VW intermetallic [Fd-3m], (110) facet, 8.7 Å film
functional: HISS
vacuum work function: 5.06 eV

CaMg<sub>4</sub>Au<sub>2</sub> intermetallic [P4<sub>2</sub>/mnm], (001) facet, 4.4 Å film
functional: PBEsol
remark: doubtful
vacuum work function: 3.56 eV

calcium aluminum silicide Ca<sub>2</sub>AlSi [Amm2], (010) facet, 19.9 Å film
functional: PBEsol
vacuum work function: 3.37 eV

TiAuAl [P-6m2], (11-20) surface, 10.9 Å film
functional: LDA
vacuum work function: 4.77 eV